Simulation summary

We ran DFT-r2SCAN on the Ga3 N2 P1 (100) surface (space group No. 44) (6.8 Å film) and found that its surface energy is 1.09 J/m2.

When the C3 Ta2 Y2 (001) surface (space group No. 12) (5.4 Å film) is calculated with HSE12s (remark: doubtful: it includes the strain energy of another functional's geometry), the surface energy is 2.11 J/m2.

When the (11-20) surface of Sc2TeSe (space group P63/mmc) (3.9 Å film) is calculated with PET-OMat-S (machine-learned potential), the surface energy is 0.49 J/m2.

We ran DFT-HSE06 on the Fe1 Si1 (110) surface (space group No. 221) (9.7 Å film) (remark: doubtful: it includes the strain energy of another functional's geometry) and found that its surface energy is 2.18 J/m2.

We ran r2SCAN+rVV10 on the Cr1 N2 (11-20) surface (space group No. 187) (8.0 Å film) (remark: doubtful: it includes the strain energy of another functional's geometry) and found that its surface energy is 2.81 J/m2.

We ran DFT-r2SCAN on the (010) surface of La3NPBi (space group P21/m) (8.6 Å film) and found that its surface energy is 0.93 J/m2.

When the Sn3 Te1 (110) surface (space group No. 123) (9.2 Å film) is calculated with r2SCAN+SOC (remark: doubtful: it includes the strain energy of another functional's geometry), the surface energy is 0.33 J/m2.

We ran DFT-r2SCAN on the Ni3 Sr2 (100) surface (space group No. 71) (8.4 Å film) and found that its surface energy is 0.93 J/m2.

We ran SevenNet-l3i5 (machine-learned potential) on the Ni6 Rh1 W1 (100) surface (space group No. 139) (3.6 Å film) and found that its surface energy is 1.79 J/m2.

We ran DFT-HSE06 on the D1a WNi4 (101) surface (9.0 Å film) (remark: doubtful: it includes the strain energy of another functional's geometry) and found that its surface energy is 2.97 J/m2.

We ran r2SCAN+rVV10 on the C3 Si2 Ta1 (010) surface (space group No. 36) (8.5 Å film) and found that its surface energy is 2.52 J/m2.

We ran DFT-r2SCAN on the Hg1 Yb1 (110) surface (space group No. 221) (10.4 Å film) and found that its surface energy is 0.86 J/m2.